Sr0.5Pb0.5TiO3/NaSbO3 on a (001) LSAT substrate | a dielectric-dependent hybrid + SOC (remark: this method failed a lab check: barrier for electrons) | conduction-band offset (NaSbO3 minus Sr0.5Pb0.5TiO3): -1.03 eV
GaAs0.5Sb0.5/In0.25Al0.75As0.875Sb0.125 on a (001) InP substrate | HSE06 + SOC | conduction-band offset (In0.25Al0.75As0.875Sb0.125 minus GaAs0.5Sb0.5): 0.318 eV | valence-band offset (GaAs0.5Sb0.5 minus In0.25Al0.75As0.875Sb0.125): 0.596 eV | calculated band gap of GaAs0.5Sb0.5: 0.741 eV | calculated band gap of In0.25Al0.75As0.875Sb0.125: 1.66 eV
GaSb/AlAs0.3125Sb0.6875 on a (001) GaSb substrate | HSE06 + SOC | conduction-band offset (AlAs0.3125Sb0.6875 minus GaSb): 0.248 eV | valence-band offset (GaSb minus AlAs0.3125Sb0.6875): 0.531 eV | calculated band gap of GaSb: 0.589 eV | calculated band gap of AlAs0.3125Sb0.6875: 1.37 eV
GaAs0.5Sb0.5/AlAs on a (110) In0.02Al0.98As substrate | HSE06 + SOC | conduction-band offset (AlAs minus GaAs0.5Sb0.5): 0.0512 eV | valence-band offset (GaAs0.5Sb0.5 minus AlAs): 1.23 eV | calculated band gap of GaAs0.5Sb0.5: 0.707 eV | calculated band gap of AlAs: 1.99 eV
Zn0.3125Cd0.6875Se/Cd0.6875Mg0.3125S0.875Se0.125 on InP(001) | HSE06 + SOC | conduction-band offset (Cd0.6875Mg0.3125S0.875Se0.125 minus Zn0.3125Cd0.6875Se): 0.269 eV | valence-band offset (Zn0.3125Cd0.6875Se minus Cd0.6875Mg0.3125S0.875Se0.125): 0.690 eV | calculated band gap of Zn0.3125Cd0.6875Se: 1.56 eV | calculated band gap of Cd0.6875Mg0.3125S0.875Se0.125: 2.52 eV
ZnS0.3125Te0.6875/ZnTe on a (001) InP substrate | HSE06 + SOC | conduction-band offset (ZnTe minus ZnS0.3125Te0.6875): 0.575 eV | valence-band offset (ZnS0.3125Te0.6875 minus ZnTe): -0.306 eV | calculated band gap of ZnS0.3125Te0.6875: 1.75 eV | calculated band gap of ZnTe: 2.02 eV
Ge/Si0.3125Ge0.6875 on a (001) Si0.1875Ge0.8125 substrate | HSE06 + SOC | conduction-band offset (Si0.3125Ge0.6875 minus Ge): -0.120 eV | valence-band offset (Ge minus Si0.3125Ge0.6875): 0.274 eV | calculated band gap of Ge: 0.710 eV | calculated band gap of Si0.3125Ge0.6875: 0.863 eV
Zn0.4375Cd0.5625Se/Zn0.375Mg0.625Se on a (001) InP substrate | HSE06 + SOC | conduction-band offset (Zn0.375Mg0.625Se minus Zn0.4375Cd0.5625Se): 0.745 eV | valence-band offset (Zn0.4375Cd0.5625Se minus Zn0.375Mg0.625Se): 0.479 eV | calculated band gap of Zn0.4375Cd0.5625Se: 1.68 eV | calculated band gap of Zn0.375Mg0.625Se: 2.91 eV
β-Al0.5In0.25Ga1.25O3/β-Al1.5Ga0.5O3 on β-Al0.5Ga1.5O3(001) | a dielectric-dependent hybrid + SOC | conduction-band offset (β-Al1.5Ga0.5O3 minus β-Al0.5In0.25Ga1.25O3): 1.14 eV | calculated band gap of β-Al0.5In0.25Ga1.25O3: 5.24 eV | calculated band gap of β-Al1.5Ga0.5O3: 6.75 eV
In0.75Ga0.25As0.8125Sb0.1875/In0.75Al0.25As0.75Sb0.25 on InAs(001) | HSE06 + SOC | conduction-band offset (In0.75Al0.25As0.75Sb0.25 minus In0.75Ga0.25As0.8125Sb0.1875): 0.298 eV | valence-band offset (In0.75Ga0.25As0.8125Sb0.1875 minus In0.75Al0.25As0.75Sb0.25): 0.0919 eV | calculated band gap of In0.75Ga0.25As0.8125Sb0.1875: 0.164 eV | calculated band gap of In0.75Al0.25As0.75Sb0.25: 0.554 eV
Ge0.875Sn0.125/Si0.75Ge0.25 on a (001) Si0.5Ge0.5 substrate | HSE06 + SOC | conduction-band offset (Si0.75Ge0.25 minus Ge0.875Sn0.125): -0.346 eV | valence-band offset (Ge0.875Sn0.125 minus Si0.75Ge0.25): 0.921 eV | calculated band gap of Si0.75Ge0.25: 0.869 eV
In0.5625Ga0.4375As/Al0.625Ga0.375As0.625Sb0.375 on a (001) In0.375Al0.625As substrate | HSE06 + SOC | conduction-band offset (Al0.625Ga0.375As0.625Sb0.375 minus In0.5625Ga0.4375As): 0.951 eV | valence-band offset (In0.5625Ga0.4375As minus Al0.625Ga0.375As0.625Sb0.375): 0.0249 eV | calculated band gap of In0.5625Ga0.4375As: 0.625 eV | calculated band gap of Al0.625Ga0.375As0.625Sb0.375: 1.60 eV